Se3W in P6/mmm, No. 191 / r²SCAN / volume per atom: 32.2 Å³/atom
Ge2Pb3Se5 in R-3m, No. 166, P = 1.5 GPa / PET-OMat-S (machine-learned potential) / volume per atom: 26.2 Å³/atom